(110)-oriented rock-salt MgO/BeO superlattice, 1 and 1 cation planes in turn, stress-free, space group P21, pseudocubic axes a ≤ b, single domain at 0 K and fixed strain by r2SCAN+rVV10 with PBEsol's Born charges and ε∞ (remark: not checked against measurements; the rock-salt cell is probably only metastable; r2SCAN+rVV10 misses the rise in permittivity seen in real (Be,Mg)O films) -> Tr(ε_static)/3 7.62, ε⊥(ω = 0) normal to the layers 7.67, static dielectric tensor component εaa 8.19, total (electronic + ionic) dielectric constant along b 7.17, static permittivity parallel to the c axis 7.51